[r2SCAN meta-GGA] SrMgZnGa2 (I-4m2), -0.75% biaxial strain in the (110) plane: relative change in the (110) interplanar spacing = 0.502 %
[HSE06 hybrid DFT] Hf2N (Pnnm): DOS within ~0.2 eV of EF = 0.305 states/eV per atom
[DFT (PBEsol)] Ta3AgAu2 (C2/m): incompressibility = 206 GPa
[vdW-DF2] ZrV2S4Se2 (P-3m1): average volume per atom = 22.8 Å³ per atom
[HSE06 hybrid DFT] VTaCN (P-6m2) (remark: doubtful: it includes the strain energy of another functional's geometry): formation energy = -0.73 eV/atom
[r2SCAN+D3(BJ)] ZrTe2Cl2 (C2/m): DOS within ~0.4 eV of EF = 0.170 states/eV per atom, highest Γ-point phonon frequency of the simulation cell = 281.0 1/cm
[HSEsol] TiGe3C4 (R3m): calculated band gap = 1.53 eV
[PET-OMAD-S+D3(BJ) (machine-learned potential)] In2ScGaN4 (R3m): average volume per atom = 11.2 Å³ per atom